r2SCAN+rVV10 run on CoBSe3 (C2/m) finished: density = 6.20 g/cm³, cohesive energy = 4.03 eV/atom, states at Fermi level = 0.277 per eV per atom
r2SCAN run on Mo₃Ge₂ (P-1, #2) finished: volume = 15.1 Å³/atom
HSE06 run on LuMnSiO₅ (C2/c, #15) finished: calculated least direct gap = 3.83 eV, calculated band gap with spin-orbit coupling = 3.61 eV
r2SCAN run on Ba₄TiTa₃O₁₂ (Im-3m, #229) finished: largest atomic moment = 0.50 μB, magnetisation = 0.00 T, size of the spin polarisation at Fermi level = 0.00 %, lead of parallel spins over the best other order = -12 meV per magnetic atom